Simulation summary

## Mn-doped Si (Fd-3m, 3.12 at.% substitutional Mn, 1.5×10²¹ cm⁻³), periodic dopants in the neutral charge state, lattice vectors of the r2SCAN-relaxed undoped host, spin-orbit effects omitted
TASK on r²SCAN geometries results
remark: not checked against measurements; its carriers are neither clearly free nor bound; the valence band edge is ill-defined
theoretical band center of the majority-spin Mn d states within the gap relative to E_VBM: 0.11 eV
theoretical lower edge of the majority-spin in-gap Mn d band relative to the VBM: -0.15 eV
theoretical highest energy of the majority-spin Mn d-like gap state above the top of the valence band: 0.49 eV
filling of the majority-spin Mn d level in the gap: 54 %
share on Mn of the majority-spin Mn d level in the gap: 31 %